Simulation summary

BaSrPd2 (Pmc21)
functional: r2SCAN
bare plasma frequency ωpl: 1.13 eV
Fermi velocity vF (rms): 2.89 ×10⁵ m/s
ρλ: 120 ×10⁻¹⁶ Ω m²
min. plasma freq.: 0.89 eV
ħω_p (max): 1.44 eV
figure of merit ρλ along the optimal transport axis: 75.1 ×10⁻¹⁶ Ω m²

Sr3Ag4Zn2 (C2/m)
functional: r2SCAN
bare plasma frequency ωpl: 4.66 eV
Fermi velocity vF (rms): 6.53 ×10⁵ m/s
ρλ: 16.2 ×10⁻¹⁶ Ω m²
min. plasma freq.: 3.74 eV
ħω_p (max): 5.21 eV
figure of merit ρλ along the optimal transport axis: 13.0 ×10⁻¹⁶ Ω m²